HSE06-D3(BJ)//r²SCAN+rVV10 gives the reaction BCl3(g) → BCl2* + Cl* (dissociative adsorption) at two neighbouring atoms of a step's edge (bare Si and bare Si) on otherwise H-covered Si(001)-2×1 with unrebonded SB steps (4.73 nm² cell) (remark: not checked against measurements) a pre-reaction adsorption energy, negative when bound of -0.84 eV and a reaction energy relative to the separated reactants of -2.52 eV. HSE06-D3(BJ)//r²SCAN+rVV10 gives the reaction O-Si(SiCl3)Cl2* + H2O → O-Si(SiCl3)Cl(OH)* + HCl (co-reactant's ligand exchange; following O-H* + Si2Cl6 → O-Si(SiCl3)Cl2* + HCl; the grafted Si is bonded to one O of the surface; SiCl3 = trichlorosilyl) on amorphous SiO2 with 4.1 OH per nm² (1.45 nm² cell) (remark: not checked against measurements; one patch of a glass that a learned potential made) a pre-reaction adsorption energy, negative when bound of -0.48 eV, an overall reaction energy, from separated reactants to separated products of -0.18 eV, an E(adsorbed products) − E(separated reactants), before desorption of -0.47 eV and an E_des (product) of 0.29 eV. r²SCAN+rVV10 predicts that the reaction GeCl2(g) + H* → GeHCl2* (insertion in a surface bond) at a surface Ge atom next to Si on H-covered Si(001)-2×1 (2.36 nm² cell) (remark: not checked against measurements) has a reactant Ead (negative for exothermic adsorption) of -0.67 eV and a reaction energy relative to the separated reactants of -1.14 eV.